Simulation summary

## SrCd2Ga2 (space group I4/mmm)
r2SCAN results
formation enthalpy: -0.41 eV atom⁻¹

## CuB6S3 (space group R-3)
PBE results
density ρ: 3.05 g cm⁻³
decomposition energy (negative if stable): 206 meV atom⁻¹
atomisation energy per atom: 5.03 eV atom⁻¹